First-principles data

When Be on Si's site in 3C-SiC (F-43m) (3C polytype, charge 0, spin 1, about C2v symmetry, nucleus: C with 3 Si at 1.87 Å and 1 Be at 2.11 Å, with the most spin, mean of 2 alike) is calculated with hybrid DFT (HSE06), the ¹³C hyperfine tensor eigenvalue with the smallest absolute value is 6.15 MHz, the intermediate-magnitude principal value of the ¹³C hyperfine tensor is 8.60 MHz, the ¹³C hyperfine principal value Azz (largest in magnitude) is 73.4 MHz and the core-polarization correction to the ¹³C Fermi-contact hyperfine coupling is -26.2 MHz.
We ran hybrid DFT (HSE06) on a C–Mg defect pair (Cᵢ–Mg_C) in C (Fd-3m) (charge -1, spin 1/2, about Cs symmetry, nucleus: C with 4 C at 1.49 to 1.56 Å, 2.25 Å from the atom with the most spin, mean of 2 alike) and found that its ¹³C hyperfine tensor eigenvalue with the smallest absolute value is 30.0 MHz, its intermediate-magnitude principal value of the ¹³C hyperfine tensor is 30.7 MHz, its ¹³C hyperfine principal value Azz (largest in magnitude) is 41.4 MHz and its core-polarization correction to the ¹³C Fermi-contact hyperfine coupling is -2.81 MHz.